Computed values

Within DFT-HSE06, an O vacancy holding one H in amorphous In-Ga-Zn oxide (In:Ga:Zn = 2:1:1) (Fermi level at the conduction band minimum, against ½O2 and ½H2) (remark: a learned potential made the glass; not checked against measurements; some of its traps are shallow in r2SCAN, and may ionise in a larger cell) is found to have a SD of E_form over sites (charge state -1) of 0.51 eV.
Within HSE06 (relaxed in HSE06), interstitial H in amorphous In-Zn oxide (In:Zn = 1:5) (Fermi level at the conduction band minimum, against ½H2) (remark: a learned potential made the glass; not checked against measurements; some of its traps are shallow in r2SCAN, and may ionise in a larger cell) is found to have a SD of E_form over sites (charge state -1) of 0.40 eV.
Within HISS, F_i in a-In-Ga-Zn-O (In:Ga:Zn = 2:1:2) (Fermi level at the conduction band minimum, against ½F2) (remark: a learned potential made the glass; not checked against measurements) is found to have a SD of E_form over sites (charge state -1) of 0.27 eV.
Within DD-PBE0, substitutional F at the O site in a-InGaZnO with In:Ga:Zn = 3:1:1 (Fermi level at the conduction band minimum, against ½F2 and ½O2) (remark: a learned potential made the glass; not checked against measurements; the sites that gave a value needn't be typical; some sites trap no further electrons; some of its traps are shallow in r2SCAN, and may ionise in a larger cell) is found to have a SD of E_form over sites (charge state -1) of 0.66 eV.
interstitial Cl in amorphous In-Ga-Zn oxide (In:Ga:Zn = 4:2:3) (Fermi level at the conduction band minimum, against ½Cl2) was studied in DD-PBE0 (remark: a learned potential made the glass; not checked against measurements), where its SD of E_form over sites (charge state -1) equals 0.48 eV.
hydrogen substituting for oxygen (H_O) in amorphous InGaZnO4 generated with a cooling rate of 3 K/ps (Fermi level at the conduction band minimum, against ½O2 and ½H2) was studied in DD-PBE0 (remark: a learned potential made the glass; not checked against measurements), where its SD of E_form over sites (charge state +1) equals 0.43 eV.
Within DD-PBE0, substitutional F at the O site in a-InGaZnO with In:Ga:Zn = 1:1:2 (Fermi level at the conduction band minimum, against ½F2 and ½O2) (remark: a learned potential made the glass; not checked against measurements; some of its traps are shallow in r2SCAN, and may ionise in a larger cell) is found to have a SD of E_form over sites (charge state -1) of 0.71 eV.
Within DFT-HSE06, H_i in a-In-Ga-Zn-O (In:Ga:Zn = 1:1:4) (Fermi level at the conduction band minimum, against ½H2) (remark: a learned potential made the glass; not checked against measurements; some of its traps are shallow in r2SCAN, and may ionise in a larger cell) is found to have a SD of E_form over sites (charge state -1) of 0.44 eV.
substitutional F at the O site in a-InGaZnO with In:Ga:Zn = 2:3:1 (Fermi level at the conduction band minimum, against ½F2 and ½O2) was studied in HSE06 (relaxed in HSE06) (remark: a learned potential made the glass; not checked against measurements), where its SD of E_form over sites (charge state +1) equals 0.47 eV.
Within HISS, interstitial H in amorphous In-Ga-Zn oxide (In:Ga:Zn = 1:3:2) (Fermi level at the conduction band minimum, against ½H2) (remark: a learned potential made the glass; not checked against measurements; some of its traps are shallow in r2SCAN, and may ionise in a larger cell) is found to have a SD of E_form over sites (charge state -1) of 0.31 eV.
Within DFT-HSE06, substitutional Cl at the O site in a-InGaZnO with In:Ga:Zn = 5:1:3 (Fermi level at the conduction band minimum, against ½Cl2 and ½O2) (remark: a learned potential made the glass; not checked against measurements; some sites trap no further electrons) is found to have a SD of E_form over sites (charge state +1) of 0.81 eV.
nitrogen substituting for oxygen in amorphous indium gallium oxide with In:Ga = 3:1 (Fermi level at the conduction band minimum, against ½N2 and ½O2) was studied in HSE06 (relaxed in HSE06) (remark: a learned potential made the glass; not checked against measurements, and a related check on crystals missed), where its SD of E_form over sites (charge state +1) equals 0.37 eV, its SD of E_form over sites (charge state 0) equals 0.18 eV and its SD of E_form over sites (charge state -1) equals 0.33 eV.
O vacancy in amorphous In–Ga–Zn–O with a cation ratio In:Ga:Zn of 2:1:3 (Fermi level at the conduction band minimum, against ½O2) was studied in DFT-r2SCAN (remark: a learned potential made the glass; not checked against measurements), where its SD of E_form over sites (charge state +2) equals 0.63 eV.
Cl_i in a-In-Ga-Zn-O (In:Ga:Zn = 3:2:1) (Fermi level at the conduction band minimum, against ½Cl2) was studied in DFT-r2SCAN (remark: a learned potential made the glass; not checked against measurements), where its SD of E_form over sites (charge state -1) equals 0.41 eV.
Within DD-PBE0, nitrogen substituting for oxygen in amorphous indium zinc oxide with In:Zn = 1:3 (Fermi level at the conduction band minimum, against ½N2 and ½O2) (remark: a learned potential made the glass; not checked against measurements, and a related check on crystals missed; a single hole may be bound too weakly) is found to have a SD of E_form over sites (charge state 0) of 0.18 eV.
interstitial H in non-crystalline In-Zn oxide of metal ratio In:Zn = 1:2 (Fermi level at the conduction band minimum, against ½H2) was studied in DFT-HSE06 (remark: a learned potential made the glass; not checked against measurements; some of its traps are shallow in r2SCAN, and may ionise in a larger cell), where its SD of E_form over sites (charge state -1) equals 0.44 eV and its standard deviation of the formation energy over sites in charge state -1 (only hydride configurations counted for charge -1) equals 0.38 eV.
a V_O+2H complex in a-InGaO (In:Ga = 1:5) (Fermi level at the conduction band minimum, against ½O2 and ½H2) was studied in HSE06 (relaxed in HSE06) (remark: a learned potential made the glass; not checked against measurements), where its SD of E_form over sites (charge state +2) equals 0.54 eV and its SD of E_form over sites (charge state 0) equals 0.21 eV.
an O vacancy holding two H in amorphous In-Ga-Zn oxide (In:Ga:Zn = 1:4:1) (Fermi level at the conduction band minimum, against ½O2 and ½H2) was studied in HISS (remark: a learned potential made the glass; not checked against measurements), where its SD of E_form over sites (charge state +2) equals 0.49 eV and its SD of E_form over sites (charge state 0) equals 0.38 eV.
the H_O defect, a single H in place of O, in a-In2O3 (Fermi level at the conduction band minimum, against ½O2 and ½H2) was studied in DFT-r2SCAN (remark: a learned potential made the glass; not checked against measurements; only 7 of 21 sites gave a value; some of its traps are shallow in r2SCAN, and may ionise in a larger cell), where its SD of E_form over sites (charge state -1) equals 0.46 eV.
Within HSE06 (relaxed in HSE06), an O vacancy holding two H in amorphous In-Zn oxide (In:Zn = 1:1) (Fermi level at the conduction band minimum, against ½O2 and ½H2) (remark: a learned potential made the glass; not checked against measurements) is found to have a SD of E_form over sites (charge state +2) of 0.23 eV and a SD of E_form over sites (charge state 0) of 0.47 eV.
Within DFT-HSE06, substitutional Cl at the O site in a-InGaZnO with In:Ga:Zn = 5:1:6 (Fermi level at the conduction band minimum, against ½Cl2 and ½O2) (remark: a learned potential made the glass; not checked against measurements; the sites that gave a value needn't be typical; some sites trap no further electrons; some of its traps are shallow in r2SCAN, and may ionise in a larger cell) is found to have a SD of E_form over sites (charge state -1) of 0.66 eV.
Within DFT-r2SCAN, an H at an O vacancy site in amorphous Ga Zn oxide with Ga and Zn in the atomic ratio 1:1 (Fermi level at the conduction band minimum, against ½O2 and ½H2) (remark: a learned potential made the glass; not checked against measurements) is found to have a SD of E_form over sites (charge state +1) of 0.36 eV.
Within HISS, an O vacancy binding two H atoms in amorphous In-Ga-Zn-O (In:Ga:Zn = 10:1:1) (Fermi level at the conduction band minimum, against ½O2 and ½H2) (remark: a learned potential made the glass; not checked against measurements) is found to have a SD of E_form over sites (charge state +2) of 0.53 eV and a SD of E_form over sites (charge state 0) of 0.38 eV.
Within DFT-r2SCAN, Cl_i in a-In-Ga-Zn-O (In:Ga:Zn = 1:2:1) (Fermi level at the conduction band minimum, against ½Cl2) (remark: a learned potential made the glass; not checked against measurements) is found to have a SD of E_form over sites (charge state -1) of 0.58 eV.